[rev-vdW-DF2] MoO₂Br₂ adsorbate on tetragonal MoSi₂(112) (Si termination) precovered with N(CH₃)₂ at 4.0 nm⁻², periodic surface cell of 1.24 square nanometres (remark: the surface itself rearranges): r_max(Mo–O), adsorbate-internal bonds = 2.19 Å